Computed values

rSCAN predicts that Cr2Co (I4/mmm) has a density of states within about 0.4 eV of the Fermi level of 0.854 states/eV per atom.
DD-PBE0 predicts that ilmenite-type nickel titanate has a computed widest gap near the Fermi level of 2.757 eV, a computed gap between filled and empty levels of 2.757 eV and a largest spin moment on one atom of 1.627 μB. As measured, NiTiO3 (R-3) has an ordered moment of 2.25 μB (ilmenite, for Ni).
HSE06 predicts that a two-dimensional structure of I6 Pb5 S2 (C2/m) (1L) has an electron affinity of 3.38 eV.
PBEsol gives the (001) face of C1 Mg2 Y6 (C2/m) (film 5.7 angstroms in thickness) a mean distance to the nearest neighbour of 2.577 Å, a distance between the film's outermost nuclei of 2.808 Å and a shortest distance between two atoms of 2.371 Å.
PBEsol predicts that In1 Mg4 Pt4 Zn3 (P-43m) (remark: doubtful) has a density of states within about 0.4 eV of the Fermi level of 0.375 states/eV per atom and an energy of mixing from MgPtIn and MgPtZn in the F-43m structure of 20.20 meV/atom.
r2SCAN gives the (110) face of Rh1 Ru1 Sn1 Zn1 (F-43m) (film 6.5 angstroms in thickness) a mean distance to the nearest neighbour of 2.632 Å, a distance between the film's outermost nuclei of 4.652 Å and a shortest distance between two atoms of 2.587 Å.
TASK predicts that As7 Mg4 P1 (P1) (remark: doubtful) has a hole mass (harmonic mean over directions) of 1.082 m_e.
r2SCAN gives the (110) face of Ba3 Ca1 (P4/mmm) (film 10.1 angstroms in thickness) a density of states within about 0.2 eV of the Fermi level of 1.493 states/eV per atom.
r2SCAN+D4 predicts that Ag1 Ga1 S4 Zn2 (I-42m) (remark: doubtful: it includes the strain energy of another functional's geometry) has a formation energy of -0.85 eV per atom.
r2SCAN+rVV10 gives substitutional aluminum on the nickel site in Ni1 Pt1 Rh2 (P4/mmm) (1 out of 8) a density of states within about 0.4 eV of the Fermi level of 1.122 states/eV per atom, a spin polarisation near the Fermi level of -31.88 %, a net spin moment of the cell of 14.96 μB and a largest spin moment on one atom of 1.003 μB.
r2SCAN gives substitutional cadmium on the indium site in antiperovskite Ni3InN (1 out of 8) a density of states within about 0.4 eV of the Fermi level of 0.445 states/eV per atom.
LDA gives neutral antisite selenium on the lead sublattice (site 3 of 4) in Pb7 Se6 Te1 (R-3m) (periodic cell with 42 atoms) (remark: doubtful: the moment doesn't fit the electron count, so bands are partly filled on this k-mesh) a net spin moment of the cell of 1.262 μB and a largest spin moment on one atom of 0.507 μB.
rev-vdW-DF2 gives a thin (010)-oriented layer of Nb3 Pd1 (~9 Å slab cut parallel to {110} of the cubic parent structure, with Zr occupying the outermost Nb sites) a work function of 4.39 eV.
HSE06 predicts that the (110) face of Fe1 Nb1 Ru2 (P4/mmm) (film 8.8 angstroms in thickness) has a work function of 4.62 eV.
r2SCAN+rVV10 gives the (100) face of Cd3 S3 Se2 Zn2 (Imm2) (film 6.0 angstroms in thickness) (remark: doubtful: it includes the strain energy of another functional's geometry) a surface energy of 0.57 J/m².
BEEF-vdW predicts that substitutional bismuth on the titanium site (site 2 of 3) in Ga6 N1 Ti10 (P-31m) (1 out of 20) (remark: doubtful: it includes the strain energy of another functional's geometry) has a substitution energy of 2.11 eV.